crystal  symmetry  system  theory  result
HfPtSe₄  P2/m  -1.2% biaxial strain in the (100) plane  PBE+D3(BJ)  maximum distance from Pt to its first-shell neighbors 2.583 angstrom; out-of-plane strain ε⊥ for the (100) orientation 1.052 %
PtNi₇Si₈  Cm  -3% uniaxial strain along [010]  DFT-PBE  maximum distance from Pt to its first-shell neighbors 2.771 angstrom; mean transverse normal strain 1.360 %
HfPtS₄  P2/m  +3% uniaxial strain along [100]  PBE+D3(BJ)  maximum distance from Pt to its first-shell neighbors 2.439 angstrom; mean transverse normal strain -0.283 %
Ir2PtPdSi4  Pm  -1.2% biaxial strain in the (001) plane  DFT-PBEsol  maximum distance from Pt to its first-shell neighbors 2.983 angstrom; out-of-plane strain ε⊥ for the (001) orientation 1.095 %
ordered PtNiGe₀.₅Si₁.₅  Pm  -1.6% biaxial strain in the (001) plane  DFT-PBEsol  maximum distance from Pt to its first-shell neighbors 2.957 angstrom; out-of-plane strain ε⊥ for the (001) orientation 1.817 %
Fe₂CoPtNi₈  Amm2  -3.6% uniaxial strain along [001]  DFT-PBEsol  maximum distance from Pt to its first-shell neighbors 2.537 angstrom; mean transverse normal strain 1.071 %
PtNi₃Si₄  Pm  -0.5% biaxial strain in the (001) plane  DFT-PBEsol  maximum distance from Pt to its first-shell neighbors 2.755 angstrom; out-of-plane strain ε⊥ for the (001) orientation 0.483 %
Pt₃PdGeSi₃  Pm  -2% uniaxial strain along [100]  DFT (LDA)  maximum distance from Pt to its first-shell neighbors 2.957 angstrom; mean transverse normal strain 0.712 %
Pt3Ge2  Cmcm  -  DFT-PBEsol  maximum distance from Pt to its first-shell neighbors 2.924 angstrom
MnP-type PtSi  -  +1% biaxial strain in the (100) plane  DFT-PBEsol  maximum distance from Pt to its first-shell neighbors 2.935 angstrom; out-of-plane strain ε⊥ for the (100) orientation -0.941 %
CoPt₂Ni  Cmmm  +2% biaxial strain in the (010) plane  DFT-PBEsol  maximum distance from Pt to its first-shell neighbors 2.726 angstrom; out-of-plane strain ε⊥ for the (010) orientation -2.359 %
Pt₃Cu  Pmmm  -2.4% uniaxial strain along [001]  DFT-PBE  maximum distance from Pt to its first-shell neighbors 2.775 angstrom